Simulation summary

- Ca3Pr4C2Br10 (space group P-1, triclinic): r²SCAN+rVV10 shear modulus 13 GPa, elastic modulus (E) 32 GPa
- Tl13Sb5O2 (space group P-1, triclinic): r²SCAN+rVV10 shear modulus 9 GPa, elastic modulus (E) 24 GPa
- Al28SnC20 (space group R-3, rhombohedral): r2SCAN volume per atom 12.0 Å³/atom
- LiBaAgSnS4 (space group I-4, tetragonal), (101)-oriented surface: r²SCAN+rVV10 γ_surf 0.64 J m⁻²
- CsB2C4N (space group P3, trigonal): r²SCAN+rVV10 mass density 3.05 g/cm³, cohesion energy 6.56 eV atom⁻¹, density of states at the Fermi level 0.005 per eV per atom
- NaAl7ON7H (space group C2/m, monoclinic): HSE06 theoretical Eg^dir 4.78 eV
- Mo3Ge2Si4 (space group Fmmm, orthorhombic), (001)-oriented surface: r2SCAN work function Φ 4.48 eV
- As2Se2S (space group C2/m, monoclinic), (40-1)-oriented surface: r²SCAN+D4 γ_surf 0.24 J m⁻²
- Co2Ni5Si (space group P4/mmm, tetragonal): r2SCAN shear modulus 100 GPa, elastic modulus (E) 262 GPa
- Cu3AuTiTe4 (space group P-43m, cubic): r²SCANh volume per atom 25.3 Å³/atom
- Hf24(CN)CN29 (space group P1, triclinic): r²SCANh total magnetic moment per atom 0.00 μB per atom
- Mg3ZnO4 (space group P63/mmc): r²SCAN+U, scaled to measurement Mn²⁺ luminescence energy from r2SCAN+U 1.69 eV
- NiPtAl (space group P-62m): r2SCAN shear modulus 80 GPa, elastic modulus (E) 212 GPa
- CuP2O6 (space group C2/c, monoclinic): r²SCAN+U+rVV10 shear modulus 35 GPa, elastic modulus (E) 90 GPa
- Ba2ZnO3 (space group C2/c, monoclinic): r2SCAN ΔHf -2.46 eV atom⁻¹
- Li2SrRuSi (space group P4/nmm, tetragonal): r2SCAN volume per atom 23.1 Å³/atom
- LuCdAsSe (space group Pnma, orthorhombic): DD-r²SCANH with spin-orbit coupling DD-r²SCANH Eg(min. direct) − Eg(fundamental) 0.08 eV
- ZnNi9O10 (space group P-1, triclinic): HSE06 mass density 6.83 g/cm³, ΔE vs. competing phases 16 meV/atom
- AgGeBr3·H2O (space group Cc, monoclinic): HSE06 theoretical electronic band gap 4.43 eV
- SrCa2SiO5 (space group R3m): r2SCAN total magnetic moment per atom 0.00 μB per atom
- Ir2Be2Zn (space group I4/mmm, tetragonal): r2SCAN volume per atom 11.4 Å³/atom
- HfZr3SnB2N2 (space group P63mc, hexagonal), (10-11)-oriented surface: PBEsol γ_surf 2.28 J m⁻²
- SrY2Ga2O5S2 (space group I4/mmm, tetragonal), start: r²SCAN: G₀W₀@r²SCAN smallest direct energy gap from single-shot GW with r²SCAN orbitals and eigenvalues 4.13 eV, lowest direct bandgap relative to the fundamental bandgap (one-shot GW from r2SCAN) 0.00 eV
- (H3O)NO3 (space group R3): r²SCAN+rVV10 total magnetic moment per atom 0.00 μB per atom